DFT results

* SrMg₂As₂(0001) grown on AlSb(111)B: r2SCAN+rVV10 with HSE06 band edges band offset VBM(film) − VBM(substrate) 0.473 eV, band offset CBM(film) − CBM(substrate) 0.777 eV
* SmSF(001) grown on Na₂S(110), fit 2: r2SCAN+rVV10 with HSE06 band edges (remark: 4f levels left out) band offset VBM(film) − VBM(substrate) 0.336 eV, band offset CBM(film) − CBM(substrate) -1.21 eV
* R-3m RbHoSe2(0001) on Fm-3m CaSe(100): r2SCAN+rVV10 with HSE06 band edges (remark: 4f levels left out) band offset VBM(film) − VBM(substrate) 2.59 eV, band offset CBM(film) − CBM(substrate) 2.31 eV
* rhombohedral BaTiO₃(11-20) grown on SrTiO₃(100), fit 2: r2SCAN+rVV10 with HSE06 band edges band offset VBM(film) − VBM(substrate) -0.454 eV, band offset CBM(film) − CBM(substrate) -0.123 eV [observed: the interface of SrTiO3 with BaTiO3: valence band offset = 0 eV (in size)]
* BaMg₂Sb₂(0001) grown on SnO₂(100): r2SCAN+rVV10 with HSE06 band edges band offset VBM(film) − VBM(substrate) 3.24 eV, band offset CBM(film) − CBM(substrate) 1.56 eV
* HfSe₃(101) grown on Cu₂HgSiTe₄(103): r2SCAN+rVV10 with HSE06 band edges band offset VBM(film) − VBM(substrate) -0.332 eV, band offset CBM(film) − CBM(substrate) -0.199 eV
* cubic C(111) grown on YNiSb(110), fit 2: r2SCAN+rVV10 with HSE06 band edges band offset VBM(film) − VBM(substrate) -1.14 eV, band offset CBM(film) − CBM(substrate) 3.76 eV
* KLaTe₂(10-14) grown on GaAs(110): r2SCAN+rVV10 with HSE06 band edges band offset VBM(film) − VBM(substrate) -0.516 eV, band offset CBM(film) − CBM(substrate) 0.137 eV
* cubic GeTe(100) grown on NaBr(100): r2SCAN+rVV10 with HSE06 band edges band offset VBM(film) − VBM(substrate) 3.03 eV, band offset CBM(film) − CBM(substrate) -2.03 eV
* SrO(100) grown on GeS(100), fit 3: r2SCAN+rVV10 with HSE06 band edges band offset VBM(film) − VBM(substrate) -1.35 eV, band offset CBM(film) − CBM(substrate) 1.74 eV
* CaTe(100) grown on monoclinic HfZrO₄(001) [ferroelectric hafnia (100)]: r2SCAN+rVV10 with HSE06 band edges band offset VBM(film) − VBM(substrate) 3.73 eV, band offset CBM(film) − CBM(substrate) 0.0393 eV
* SrSiO₃(100) grown on Cu₂ZnGeS₄(110), fit 2: r2SCAN+rVV10 with HSE06 band edges band offset VBM(film) − VBM(substrate) -1.98 eV, band offset CBM(film) − CBM(substrate) 2.82 eV
* RbI(100) grown on Si(110), fit 4: r2SCAN+rVV10 with HSE06 band edges band offset VBM(film) − VBM(substrate) -2.03 eV, band offset CBM(film) − CBM(substrate) 1.46 eV
* orthorhombic BaTiO₃(010) grown on ZnSiAs₂(101), fit 2: r2SCAN+rVV10 with HSE06 band edges band offset VBM(film) − VBM(substrate) -2.82 eV, band offset CBM(film) − CBM(substrate) -0.995 eV
* cubic CdSe(110) grown on rhombohedral LaAlO₃(11-20): r2SCAN+rVV10 with HSE06 band edges band offset VBM(film) − VBM(substrate) 1.83 eV, band offset CBM(film) − CBM(substrate) -2.02 eV
* P-3m1 CaZn2P2(0001) on R-3m KHoS2(0001): r2SCAN+rVV10 with HSE06 band edges (remark: 4f levels left out) band offset VBM(film) − VBM(substrate) -0.926 eV, band offset CBM(film) − CBM(substrate) -2.61 eV